compound  symmetry  case  theory  cell volume per atom [Å^3/atom]
ScBr2  P-3m1  -  r²SCAN+rVV10  26.1
RbSbTe2  R-3m  -  r²SCAN+rVV10  36.8
CeNBr  P4/nmm, #129  -  r²SCAN+rVV10  20.6
BeRh2H2  P4/mmm, #123  -  r²SCAN  8.3
MoTeO5  Pc, #7  spin polarisation off  r²SCAN+rVV10  14.0
Pt2BaB  P4/mbm, #127  -  GGA-PBEsol  21.8
CaPdIn4  Cmcm  no spin  r²SCAN+rVV10  23.2
tin(II) iodide  P-3m1, #164  -  optB86b-vdW  40.5